| Crystal | Symmetry | System | Method | Net p spin on the atom (in its PAW sphere) [electrons] |
|---|---|---|---|---|
| monoclinic zirconium(IV) oxide | No. 14 | chromium dopant on a zirconium site (Cr_Zr), charge -2, spin 2, about C1 symmetry, nucleus: O with 3 Zr at 2.07 to 2.16 Å, 2.78 Å from the atom with the most spin | HSE | 0.007 |